DFT results

cubic Zn$_3$BeSe$_4$ (P$\bar{4}$3m); r2SCAN+rVV10; density 5.15 g/cm³; energy above competing phases 16 meV/atom; cohesive energy 3.31 eV/atom
rhombohedral Tm$_3$MgRh$_4$ (R$\bar{3}$m); r2SCAN meta-GGA; density 10.97 g/cm³; energy above competing phases 2 meV/atom; states at Fermi level 0.28 per eV per atom